When interstitial O atom in the vicinity of the a-HfO₂/a-Al₂O₃ interface (charge-dependent bonding (+2: 2 Al + 1 Hf, -2: 3 Al), 1.7 Å within a-Al₂O₃ from interface 1) is calculated with HSE06 hybrid DFT (remark: one site in one model; the glass itself may hold the carrier; the defect moves or rebonds away from this site; its depth differs with its charge; this method missed its lab check; includes rebonding), the vertical level above valence band of amorphous HfO2 (charge +2 to +1) is 5.30 eV, the relaxation energy after the vertical transition (charge +2 to +1) is 4.36 eV and the mass-weighted displacement ΔQ between the charge states (+2/+1) is 17.3 amu^½ Å.
We ran HSE06 hybrid DFT on interstitial O near the interface of amorphous HfO2 on amorphous SiO2 (1.3 Å into the amorphous HfO2 from interface 1, bonded to 3 Hf at charge +1, bonded to 1 Hf + 1 Si at charge -2) (remark: one site in one model; the glass itself may hold the carrier; the defect moves or rebonds away from this site; this method missed its lab check) and found that its vertical level above valence band of amorphous HfO2 (charge +1 to 0) is 1.99 eV, its relaxation energy after the vertical transition (charge +1 to 0) is 1.66 eV and its mass-weighted displacement ΔQ between the charge states (+1/0) is 6.4 amu^½ Å.